Calculated properties

With r²SCAN+rVV10//rev-vdW-DF2, we obtain for the dissociation of SiBr3N(CH3)2* into SiBr2N(CH3)2* and Br* on the Si-terminated TiSi(210) surface (lattice parameters b < c < a) (remark: the same calculation in rev-vdW-DF2 missed its lab check; the saddle is mainly another motion than the bond's breaking) a reaction barrier measured from the adsorbed reactant of 0.33 eV and an apparent activation barrier, referenced to the gas-phase reactant of -0.71 eV.
With ωB97M-V/SMD//B3LYP-D4 with no outer waters, we obtain for [Zr(NH2O)(OH)3(H2O)2] dissolved in water (distorted pentagonal bipyramidal, singlet, ligand bound by 1 O on N and 1 amine N; ligand, in any protonation state: hydroxylamine) an IAO partial charge of Zr of 1.66 e, a NH2O ligand group charge from intrinsic atomic orbital analysis of -0.35 e, an average net charge per OH⁻ ligand from IAO population analysis of -0.53 e, a mean IAO fragment charge per aquo ligand of 0.13 e and a most positive IAO partial charge among the hydrogen atoms of 0.429 e.
Calculations on the oxygen monovacancy (V_O) in cassiterite (tin(IV) oxide) (neutral, defect concentration 1 × 10²⁰ cm⁻³) with HSE06 (partly with r²SCAN force constants) + T-matrix and Boltzmann transport (remark: the same calculation in r2SCAN missed its lab check; a lower structure may have been missed; this charge state may not be the stable one) yield a κL (⊥ c, 300 K) of 24.5 W/(m K) and a c-axis lattice thermal conductivity κL at 300 K of 37.0 W/(m K).
With LC-ωPBE-D3(BJ)/SMD//B3LYP-D4, we obtain for the hydrolysis of the Si–Cl bond of SiCl2(OH)-Cl in water (associative mechanism, in pure water, 3 extra water molecules treated explicitly) (remark: this method missed its lab check) an activation free energy at 25 °C (largest rise from the reactants or any earlier minimum) of 40.0 kJ/mol and a log10(k_Eyring/s⁻¹) per bond at 25 °C in pure water of 5.8.